Calculated properties

Within r2SCAN, Os<sub>2</sub>Ca<sub>2</sub>Si<sub>2</sub>C [C2/m] is found to have a mean nearest-neighbour (NN) distance of silicon for a coordination number of 4 of 2.473 Å.
Within r2SCAN, Ca<sub>2</sub>SiGe<sub>3</sub>O<sub>10</sub> [P-1] is found to have a mean nearest-neighbour (NN) distance of silicon for a coordination number of 4 of 1.779 Å.
Within r2SCAN, Si<sub>3</sub>GeN<sub>4</sub>O<sub>2</sub> [P1] is found to have a mean nearest-neighbour (NN) distance of silicon for a coordination number of 4 of 1.711 Å.
BaSiSe<sub>3</sub> [C2/m] was studied in HSE06, where its mean nearest-neighbour (NN) distance of silicon for a coordination number of 4 equals 2.266 Å.
Within r2SCAN, Zn<sub>2</sub>Si<sub>2</sub>PAs<sub>3</sub> [C2] is found to have a mean nearest-neighbour (NN) distance of silicon for a coordination number of 4 of 2.338 Å.
Cd<sub>2</sub>Si<sub>2</sub>PSbAs<sub>2</sub> [C2] was studied in r2SCAN, where its mean nearest-neighbour (NN) distance of silicon for a coordination number of 4 equals 2.397 Å.
Ba<sub>2</sub>GaSi<sub>5</sub>In<sub>2</sub> [Amm2] was studied in PBEsol, where its mean nearest-neighbour (NN) distance of silicon for a coordination number of 4 equals 2.623 Å.
Within r²SCAN+rVV10, Sn4SiGe3Se12 [P1] is found to have a mean nearest-neighbour (NN) distance of silicon for a coordination number of 4 of 2.293 Å.
Within r2SCAN, PbSi<sub>3</sub> (lead silicide) [C2/m] is found to have a mean nearest-neighbour (NN) distance of silicon for a coordination number of 4 of 2.470 Å.
Within HSE06, YInSi2O7 [C2] is found to have a mean nearest-neighbour (NN) distance of silicon for a coordination number of 4 of 1.628 Å.
SiC3O8 [C2] was studied in PBEsol, where its mean nearest-neighbour (NN) distance of silicon for a coordination number of 4 equals 1.633 Å and its mean nearest-neighbour (NN) distance of carbon for a coordination number of 4 equals 1.400 Å.
SnSiO<sub>4</sub> [P1] was studied in PBEsol, where its mean nearest-neighbour (NN) distance of silicon for a coordination number of 4 equals 1.630 Å.
Sn<sub>5</sub>GeSiC<sub>3</sub> [Cm] was studied in r2SCAN, where its mean nearest-neighbour (NN) distance of silicon for a coordination number of 4 equals 2.546 Å and its mean nearest-neighbour (NN) distance of carbon for a coordination number of 4 equals 2.232 Å.
Ba2SiGeSe6 [C2] was studied in HSE06, where its mean nearest-neighbour (NN) distance of silicon for a coordination number of 4 equals 2.271 Å and its mean nearest-neighbour (NN) distance of germanium for a coordination number of 4 equals 2.350 Å.
Within HSE06, InYSiGeO<sub>7</sub> [P1] is found to have a mean nearest-neighbour (NN) distance of silicon for a coordination number of 4 of 1.635 Å.
SnBa<sub>4</sub>SiS<sub>8</sub> [Pm] was studied in r2SCAN, where its mean nearest-neighbour (NN) distance of silicon for a coordination number of 4 equals 2.134 Å and its mean nearest-neighbour (NN) distance of tin for a coordination number of 4 equals 2.374 Å.